Computed values

1. Ba2SrPbPt2O6 (space group Cm), +1.6% biaxial strain in the (010) plane: B3PW91 computed band gap 2.23 eV
2. Mg$_{4}$ZnO$_{5}$ (space group I4/m), +1.5% biaxial (100) strain at constant perpendicular cell length: SCAN computed band gap 3.86 eV
3. CaHN (space group Pnma): evGW0@r2SCAN computed band gap 4.20 eV
4. HfSnS$_{4}$ (space group P3m1): rev-vdW-DF2 computed band gap 1.02 eV
5. Cu$_{2}$CoIrS$_{4}$ (space group Pm): LDA+U computed band gap 0.55 eV
6. SiO$_{2}$ (space group R32): r2SCAN computed band gap 6.34 eV; vs experimental value: SiO2 (amorphous, fused silica): band gap 8.9 eV
7. TiV3 (space group P4/nmm): HSE06 computed band gap 0.00 eV
8. Au4Ag2ZnCd (space group I4/mmm): r2SCAN+SOC computed band gap 0.00 eV